TlCdSbCl6 (P312, trigonal)
functional: DFT (r2SCAN)
directionally averaged hole effective mass (harmonic mean): 1.744 m0

chalcopyrite CdGeAs2 (I-42d), Si substituting for Cd, 1 in 8
functional: hybrid DFT (HSE06)
calculated energy gap between occupied and unoccupied states: 0.000 eV

intermetallic Zr3MoZn2 (Cmmm, orthorhombic)
functional: AM05
V/N: 17.9 Å³/atom

Ta3Nb2V2N7 (P3m1), W substituting for Ta (site 2 of 3), 8.33% W
functional: GAM
calculated energy gap between occupied and unoccupied states: 0.000 eV

intermetallic Ag3Cu2 (R-3m, rhombohedral), Mg at the Ag position (MgAg) (next to 12 Ag), substituted fraction x = 1/21
functional: DFT (r2SCAN)
a-axis lattice constant: 2.802 Å
length of lattice vector c: 33.37 Å
average of the 12 shortest interatomic distances from the doping site: 2.866 Å
lattice volume change on a per-atom basis: 0.022 %

PtSn2V2Se10 (platinum tin vanadium selenide) (Cm, monoclinic)
functional: DFT-LDA
density of states within about 0.4 eV of the Fermi energy: 0.601 states/eV per atom
spin polarization P close to the Fermi level: 45.11 %
highest spin moment of any atom: 1.016 μB

TiMoNi4Si9 (titanium molybdenum nickel silicide) (Cm, monoclinic), Co at the Ni position (CoNi) (site 4 of 4), substituted fraction x = 1/12
functional: optPBE-vdW
density of states within about 0.4 eV of the Fermi energy: 0.431 states/eV per atom

Zr2Ti3Ir (R-3m), V substituting for Ti, 1 in 12
functional: hybrid DFT (HSE06)
density of states within about 0.4 eV of the Fermi energy: 0.896 states/eV per atom

intermetallic FeIr3 (Pm-3m, cubic), Pt at the Ir position (PtIr), doped with 4.17% platinum
functional: DFT (PBEsol)
remark: doubtful
density of states within about 0.4 eV of the Fermi energy: 1.092 states/eV per atom
spin polarization P close to the Fermi level: -0.82 %
net spin magnetic moment per cell: 0.381 μB
highest spin moment of any atom: 2.419 μB

intermetallic Mg2AuIn (P4/mmm, tetragonal), Cu at the Mg position (CuMg), substituted fraction x = 1/16
functional: hybrid DFT (HSE06)
density of states within about 0.4 eV of the Fermi energy: 0.299 states/eV per atom

Cu2ZnSnO4 (copper zinc tin oxide) (Pmm2, orthorhombic), Ga at the Zn position (GaZn), substituted fraction x = 1/4
functional: rVV10
remark: doubtful: the cells may be in different spin or electronic states, so their differences needn't come from the stated change
ΔE_sub: -0.41 eV

SnZnSSe (P3m1, trigonal), free-standing 2D crystal, 2L
functional: DFT-LDA
energy of cleavage: 0.29 J m⁻²

intermetallic HfZrIr3W (R3m, rhombohedral)
functional: DFT (r2SCAN)
Debye temperature ΘD from the average sound velocity: 344.3 K

MnPdO4 (manganese palladium oxide), free-standing 2D crystal
functional: hybrid DFT (HSE06)
valence band maximum below the vacuum level: 9.20 eV

Mg2ScZn (P4mm)
functional: DFT (PBEsol)
V/N: 20.1 Å³/atom

Cd4ZnSe2Te3 (Imm2, orthorhombic), (010) facet, 6.6 Å thin film
functional: DFT (r2SCAN)
electron affinity (EA): 3.83 eV